DFT results

Na2SnI4 (Cmmm) by DFT (LDA) -> cell volume per atom 34.5 Å3/atom
ThFe2Ge2 (I4/mmm) by DFT-PBEsol -> cell volume per atom 16.2 Å3/atom
Zr2TiGeO8 (Imm2) by rigid-ion Morse (force field) -> cell volume per atom 11.4 Å3/atom
Ta4FeZn (P4/mcc) by DFT-PBEsol -> cell volume per atom 15.9 Å3/atom